Computed values

Calculations on TiNbCd8 (P4/m) with DFT-PBEsol yield a ΔEf of 0.21 eV/atom.

With r2SCAN-L, we obtain for LiZrCoSi (F-43m, cubic) a hole effective mass (harmonic mean over directions) of 1.242 m₀.